Simulation summary

We ran rev-vdW-DF2 on loss of H from the side group of cyclo[C(C(C)(CH3))CHCC(C)CHCH]* to the surface, giving cyclo[C(C(C)(CH2))CHCC(C)CHCH]* + H*, on Ru(10-11) (remark: not checked against measurements) and found that its reaction energy (each species adsorbed separately) is 0.05 eV.